Calculated properties

grain boundary diffusion of Si along the Σ3(111)[11̄0] symmetric tilt boundary of fcc Al by r2SCAN meta-GGA (remark: this method missed its lab check) => E_m of the substitutional Si–Al vacancy pair along [11̄0] 0.68 eV, E_m of the substitutional Si–Al vacancy pair along [112̄] 0.68 eV, E_m of the Si interstitial/interstitialcy along [11̄0] 0.22 eV, E_m of the Si interstitial/interstitialcy along [112̄] 0.22 eV